Computed values

Within HSE06 on r²SCAN geometries, a Ga atom (bonded to 4 O at 1.82 to 1.88 Å) in amorphous InGaZnO$_{4}$ quenched at 270 K/ps (melt-quench model no. 3, without defects) (remark: such values missed their lab check; a learned potential made the glass) is found to have a quadrupole coupling C_Q of ⁷¹Ga of -17.0 MHz.